DFT results

compound  system  theory  remark  result
a shorted capacitor of polar (Pca21) Hf0.5Zr0.5O2 (111) between Ru(0001) electrodes  6 cation planes thick, ordered alloy, hcp Ru strained to fit the film, abrupt single-domain model, polarization counted from cubic fluorite, with Ta in place of all the outermost cations and 1/2 O added for each outermost cation at its top interface, polarized away from the top interface, at the interface that the polarization points away from  r²SCAN+rVV10  not checked against measurements  interfacial O–Ru contact density (O in the film, Ru in the electrode) 13.3 per nm²; length of the shortest contact between oxygen in the film and ruthenium in the electrode 2.01 angstrom; average length of interfacial contacts between O atoms of the film and Ru atoms of the electrode 2.21 angstrom; interfacial Ta–Ru contact density (Ta in the film, Ru in the electrode) 11.0 per nm²; length of the shortest contact between tantalum in the film and ruthenium in the electrode 3.03 angstrom; average length of interfacial contacts between Ta atoms of the film and Ru atoms of the electrode 3.50 angstrom
tetragonal (P4mm) PbTiO3(001) sandwiched between RuO2-terminated SrRuO3(001) electrodes under short-circuit conditions  17 cation planes thick, ending in PbO, cubic perovskite SrRuO3 strained to fit the film, abrupt single-domain model, with Sr in place of all the outermost cations at its top interface, polarized away from the top interface, at the interface that the polarization points toward  r²SCAN+rVV10  not checked against measurements  interfacial O–Ru contact density (O in the film, Ru in the electrode) 6.6 per nm²; length of the shortest contact between oxygen in the film and ruthenium in the electrode 2.08 angstrom; average length of interfacial contacts between O atoms of the film and Ru atoms of the electrode 2.08 angstrom; interfacial Pb–Ru contact density (Pb in the film, Ru in the electrode) 26.6 per nm²; length of the shortest contact between lead in the film and ruthenium in the electrode 3.30 angstrom; average length of interfacial contacts between Pb atoms of the film and Ru atoms of the electrode 3.30 angstrom
a shorted capacitor of tetragonal (P4mm) BaTiO3 (001) between RuO2-ended SrRuO3(001) electrodes  17 cation planes thick, ending in BaO, cubic perovskite SrRuO3 strained to fit the film, abrupt single-domain model, with La in place of all the outermost cations at its top interface, polarized away from the top interface, at the interface that the polarization points away from  r²SCAN+rVV10  not checked against measurements  interfacial O–Ru contact density (O in the film, Ru in the electrode) 6.4 per nm²; length of the shortest contact between oxygen in the film and ruthenium in the electrode 2.00 angstrom; average length of interfacial contacts between O atoms of the film and Ru atoms of the electrode 2.00 angstrom; interfacial La–O contact density (La in the film, O in the electrode) 25.4 per nm²; length of the shortest contact between lanthanum in the film and oxygen in the electrode 2.61 angstrom; average length of interfacial contacts between La atoms of the film and O atoms of the electrode 2.61 angstrom